Computed values

Ag$_{2}$Pd$_{2}$Al$_{3}$ [Imm2] | r²SCAN+D3(BJ) (remark: doubtful: the cell and its end members may not have kept one structure) | enthalpy of mixing ΔH$_{mix}$ from the Immm end members Ag$_{4}$Al$_{3}$ and Pd$_{4}$Al$_{3}$: -29.65 meV/atom